Simulation summary

A freestanding sheet of HfZrSe4 (C2/m, monoclinic) (2-layer slab) was studied in r²SCAN+rVV10, where its ionization energy equals 5.81 eV.

Experiment gives AlAs (F-43m) an ionisation energy of 6 eV. The (001) surface plane of SC16 AlAs (7.0 Å thick) was studied in DFT (LDA), where its ionization energy equals 5.78 eV.

Within PBE0@PBE, the (11-20) surface plane of 2H-AlP (5.8 Å thick) is found to have an ionization energy of 6.62 eV.

A sheet of Mo4Se7S (R3m) (2 layers) was studied in LAK (remark: doubtful), where its ionization energy equals 5.17 eV.